Al incorporated on the Zr sublattice (AlZr) in Zr$_3$Pt$_3$Sb$_4$ (I$\bar{4}$3d, #220) was studied in the study of a defect (r²SCAN, against HSE06's band edges), where its defect formation energy E$_f$ (E$_F$ at midgap, most favorable chemical potentials) equals 2.04 eV. Within the study of a defect (r²SCAN, against HSE06's band edges, with one trapped carrier's self-interaction removed), La incorporated on the Zr sublattice (LaZr) in polar orthorhombic ZrO$_2$ is found to have a defect formation energy E$_f$ (E$_F$ at midgap, most favorable chemical potentials) of 0.77 eV. Within the study of a defect (r²SCAN, against HSE06's band edges), the Mg interstitial (Mg$_\text{i}$) in Hf$_3$GeO$_8$ (I$\bar{4}$2m, #121) is found to have a defect formation energy E$_f$ (E$_F$ at midgap, most favorable chemical potentials) of 3.65 eV and a midgap interstitial formation energy E$_{form}$ relative to the elemental phase of 0.23 eV. A Ca-on-Al antisite (CaAl) in calcium ferrite-type CaAl$_2$O$_4$ (Pnma, #62) was studied in the study of a defect (r²SCAN, against HSE06's band edges, with one trapped carrier's self-interaction removed), where its defect formation energy E$_f$ (E$_F$ at midgap, most favorable chemical potentials) equals 1.07 eV. Within the study of a defect (r²SCAN+rVV10, against HSE06's band edges), interstitial Cu in Ag3Hg2In3Te8 (P-4) is found to have a defect formation energy E$_f$ (E$_F$ at midgap, most favorable chemical potentials) of 0.74 eV and a midgap interstitial formation energy E$_{form}$ relative to the elemental phase of 0.72 eV. The C interstitial (C$_\text{i}$) in SrCa$_2$O$_3$ (P$\bar{3}$m1, #164) was studied in the study of a defect (r²SCAN, against HSE06's band edges), where its defect formation energy E$_f$ (E$_F$ at midgap, most favorable chemical potentials) equals 5.59 eV and its midgap interstitial formation energy E$_{form}$ relative to the elemental phase equals 5.59 eV. The Cl interstitial (Cl$_\text{i}$) in AgZn$_3$InS$_5$ (P1, #1) was studied in the study of a defect (r²SCAN, against HSE06's band edges), where its defect formation energy E$_f$ (E$_F$ at midgap, most favorable chemical potentials) equals 2.37 eV and its midgap interstitial formation energy E$_{form}$ relative to the elemental phase equals 1.17 eV. Within the study of a defect (r²SCAN, against HSE06's band edges, with one trapped carrier's self-interaction removed), Li incorporated on the Zn sublattice (LiZn) in ZnO is found to have a defect formation energy E$_f$ (E$_F$ at midgap, most favorable chemical potentials) of 0.76 eV. Within the study of a defect (r²SCAN, against HSE06's band edges), Fe incorporated on the Si sublattice (FeSi) in Be$_2$Si$_2$AsP$_3$ (C2, #5) is found to have a defect formation energy E$_f$ (E$_F$ at midgap, most favorable chemical potentials) of 1.79 eV and a formation energy of the defect on its preferred site (Fermi level at midgap, most favourable chemical potentials) of 1.79 eV. Within the study of a defect (r²SCAN, against HSE06's band edges), Sc incorporated on the Ge sublattice (ScGe) in Cd$_2$Ge$_2$AsP$_3$ (C2, #5) is found to have a defect formation energy E$_f$ (E$_F$ at midgap, most favorable chemical potentials) of 1.70 eV and a formation energy of the defect on its preferred site (Fermi level at midgap, most favourable chemical potentials) of 1.70 eV. Sn on S's site in Ga2SiS (I-42d) was studied in the study of a defect (r²SCAN, against HSE06's band edges), where its defect formation energy E$_f$ (E$_F$ at midgap, most favorable chemical potentials) equals 1.50 eV. V on P's site in BeP2 (C2/c) was studied in the study of a defect (r²SCAN, against HSE06's band edges), where its defect formation energy E$_f$ (E$_F$ at midgap, most favorable chemical potentials) equals 3.72 eV. Ag on Hg's site in MgHg2S3 (Imm2) was studied in the study of a defect (r²SCAN+rVV10, against HSE06's band edges, with one trapped carrier's self-interaction removed), where its defect formation energy E$_f$ (E$_F$ at midgap, most favorable chemical potentials) equals 0.56 eV and its formation energy of the defect on its preferred site (Fermi level at midgap, most favourable chemical potentials) equals 0.56 eV. Li incorporated on the Mg sublattice (LiMg) in Pb$_2$MgO$_5$ (Cmcm, #63) was studied in the study of a defect (r²SCAN, against HSE06's band edges), where its defect formation energy E$_f$ (E$_F$ at midgap, most favorable chemical potentials) equals -0.01 eV and its formation energy of the defect on its preferred site (Fermi level at midgap, most favourable chemical potentials) equals -0.01 eV. Ge on As's site in BeCdSi2As4 (I-4) was studied in the study of a defect (r²SCAN, against HSE06's band edges), where its defect formation energy E$_f$ (E$_F$ at midgap, most favorable chemical potentials) equals 0.71 eV. Sn incorporated on the Te sublattice (SnTe) in TeSe$_3$O (P1, #1) was studied in the study of a defect (r²SCAN+rVV10, against HSE06's band edges), where its defect formation energy E$_f$ (E$_F$ at midgap, most favorable chemical potentials) equals 1.40 eV. Within the study of a defect (r²SCAN+rVV10, against HSE06's band edges), interstitial H in Ag2MgSiTe4 (I-4) is found to have a defect formation energy E$_f$ (E$_F$ at midgap, most favorable chemical potentials) of 1.57 eV. Within the study of a defect (r²SCAN, against HSE06's band edges), the Ni interstitial (Ni$_\text{i}$) in CaO is found to have a defect formation energy E$_f$ (E$_F$ at midgap, most favorable chemical potentials) of 4.91 eV and a midgap interstitial formation energy E$_{form}$ relative to the elemental phase of 4.91 eV. Li on In's site in In6MoO12 (R-3) was studied in the study of a defect (r²SCAN, against HSE06's band edges), where its defect formation energy E$_f$ (E$_F$ at midgap, most favorable chemical potentials) equals 2.48 eV. Within the study of a defect (r²SCAN, against HSE06's band edges, with one trapped carrier's self-interaction removed), the Cl interstitial (Cl$_\text{i}$) in Cu$_2$Nb$_8$O$_{21}$ (C2/m, #12) is found to have a defect formation energy E$_f$ (E$_F$ at midgap, most favorable chemical potentials) of 3.76 eV and a midgap interstitial formation energy E$_{form}$ relative to the elemental phase of 2.56 eV. Sc incorporated on the Ge sublattice (ScGe) in orthorhombic perovskite ZnGeO$_3$ was studied in the study of a defect (r²SCAN, against HSE06's band edges, with one trapped carrier's self-interaction removed), where its defect formation energy E$_f$ (E$_F$ at midgap, most favorable chemical potentials) equals 1.18 eV. The S interstitial (S$_\text{i}$) in X2-Sc$_2$SiO$_5$ was studied in the study of a defect (r²SCAN, against HSE06's band edges), where its defect formation energy E$_f$ (E$_F$ at midgap, most favorable chemical potentials) equals 2.53 eV and its midgap interstitial formation energy E$_{form}$ relative to the elemental phase equals 2.53 eV. Ge incorporated on the P sublattice (GeP) in Be$_2$Sn$_2$AsP$_3$ (C2, #5) was studied in the study of a defect (r²SCAN, against HSE06's band edges), where its defect formation energy E$_f$ (E$_F$ at midgap, most favorable chemical potentials) equals 1.10 eV and its formation energy of the defect on its preferred site (Fermi level at midgap, most favourable chemical potentials) equals 1.10 eV. Tl on a lattice site (TlSi) in Si was studied in the study of a defect (r²SCAN, against HSE06's band edges), where its defect formation energy E$_f$ (E$_F$ at midgap, most favorable chemical potentials) equals 2.18 eV. Within the study of a defect (r²SCAN, against HSE06's band edges, with one trapped carrier's self-interaction removed), the Mg interstitial (Mg$_\text{i}$) in Zn$_2$TaN$_3$ (Cmc2$_1$, #36) is found to have a defect formation energy E$_f$ (E$_F$ at midgap, most favorable chemical potentials) of 2.70 eV and a midgap interstitial formation energy E$_{form}$ relative to the elemental phase of 0.80 eV. The Mg interstitial (Mg$_\text{i}$) in Al$_2$BiP (I$\bar{4}$2d, #122) was studied in the study of a defect (r²SCAN+rVV10, against HSE06's band edges), where its defect formation energy E$_f$ (E$_F$ at midgap, most favorable chemical potentials) equals 1.64 eV and its midgap interstitial formation energy E$_{form}$ relative to the elemental phase equals 1.12 eV. The Cu interstitial (Cu$_\text{i}$) in hexagonal CdS was studied in the study of a defect (r²SCAN+rVV10, against HSE06's band edges), where its defect formation energy E$_f$ (E$_F$ at midgap, most favorable chemical potentials) equals 0.67 eV and its midgap interstitial formation energy E$_{form}$ relative to the elemental phase equals 0.67 eV. Within the study of a defect (r²SCAN, against HSE06's band edges), Pb incorporated on the Ti sublattice (PbTi) in BaTi$_6$O$_{13}$ (P$\bar{1}$, #2) is found to have a defect formation energy E$_f$ (E$_F$ at midgap, most favorable chemical potentials) of 1.78 eV. Within the study of a defect (r²SCAN+rVV10, against HSE06's band edges), the Li interstitial (Li$_\text{i}$) in MgHg$_2$Cd$_2$Te$_5$ (I$\bar{4}$m2, #119) is found to have a defect formation energy E$_f$ (E$_F$ at midgap, most favorable chemical potentials) of 0.23 eV and a midgap interstitial formation energy E$_{form}$ relative to the elemental phase of -1.38 eV. Within the study of a defect (r²SCAN, against HSE06's band edges, with one trapped carrier's self-interaction removed), Ti incorporated on the Zr sublattice (TiZr) in Ruddlesden-Popper Ba$_2$ZrO$_4$ (I4/mmm, #139) is found to have a defect formation energy E$_f$ (E$_F$ at midgap, most favorable chemical potentials) of 0.33 eV. The O interstitial (O$_\text{i}$) in Pb$_2$SbI (R$\bar{3}$m, #166) was studied in the study of a defect (r²SCAN+rVV10, against HSE06's band edges), where its defect formation energy E$_f$ (E$_F$ at midgap, most favorable chemical potentials) equals 0.56 eV and its midgap interstitial formation energy E$_{form}$ relative to the elemental phase equals -2.02 eV. Zr incorporated on the vanadium sublattice (Zr$_\text{V}$) in zircon-type ScVO$_4$ (I4$_1$/amd, #141) was studied in the study of a defect (r²SCAN, against HSE06's band edges), where its defect formation energy E$_f$ (E$_F$ at midgap, most favorable chemical potentials) equals 3.00 eV.